First-principles data

tetragonal RuTiSrBaO₆ in P4/mmm, superlattice with a 2 + 2 repeat by SevenNet-0 (machine-learned potential) => single-crystal elastic constant C44 76.74 GPa, polycrystalline Poisson's ratio ν (Hill average) 0.294, polycrystalline longitudinal sound velocity 6.384 km s⁻¹, S-wave velocity of the polycrystalline material 3.448 km s⁻¹, θD^el 489.5 K